Simulation summary

compound & system & method & remark & initial-state Ga 1s binding-energy shift (relative to its element's mean in the defect-free film) [eV] & initial-state Ga 1s binding-energy shift (relative to the same atom without the defect) [eV] \\
\hline
low-density non-crystalline InGaZnO4 (mass density 5.24 g/cm³) & Ga atom (bonded to 4 O; 3.31 Å from the defect) at an O vacancy holding one H (charge +1; as H on metal; the missing O was bonded to 2 Ga and 1 Zn; nearest metals Ga at 1.8 Å, Ga at 1.9 Å, Zn at 2.6 Å, Zn at 3.0 Å and Zn at 3.2 Å) & DFT-r2SCAN & not checked against measurements; a learned potential made the glass; without the cell's charged background, about 0.2 eV higher per unit of positive charge; with the core hole its sign may differ & -0.81 & -0.01 \\